Calculated properties

r2SCAN gives Hf9In2Ti (P4/mmm) a width of the hyperbolic frequency range of 0.00 eV and an absorptive part ε2 of the interband dielectric function averaged from 800 to 2500 nm of 54.
r2SCAN+rVV10 predicts that NbNiSe3 (P21/m) has a C46 of 1.2 GPa.